Simulation summary

| Crystal | System | Functional | Remark | Energy gained on trapping F from an interstitial site 5.3 Å deep in the Si with EF at the bottom of the Si conduction band [eV] |
|---|---|---|---|---|
| regular Si-Si bond with added F near the interface of Si4O5N2 on Si(001) | 1.0 Å into the Si from interface 1 | r²SCAN | one site in one model; the defect moves or rebonds away from this site; not checked against measurements | 1.38 |